Simulation summary

Crystal  Space group  Method  net magnetization [μB/atom]
Ca2LaN2  P-3m1  r2SCAN+rVV10  0.0
Ru6 Ti7 W1  R-3, #148  DFT-r2SCAN  0.0
N2 Sn1 Zr1  R3m, #160  DFT-HSE06  0.0
Mg2 P4 Si1 Sn1  I-4, #82  DFT-r2SCAN  0.0
Hf4Zr8C8S5  Pm  DFT-r2SCAN  0.0
Ag3 Nb4 O12  R-3, #148  DFT-r2SCAN  0.1
Ca3 O12 W2 Zn3  Ia-3d, #230  DFT-r2SCAN  0.0
Al7 Pd16 Y6  Fm-3m, #225  DFT-r2SCAN  0.0
N1 Sr3 Te1  Cmcm, #63  DFT-r2SCAN  0.0
Mg7Be15In2Te24  P1  DFT-r2SCAN  0.0
Ge1 Pt1 Zn1  F-43m, #216  r2SCAN+rVV10  0.0
Cd16 Mg8 O32 Pd1 Zn7  C2/m, #12  r2SCANh  0.0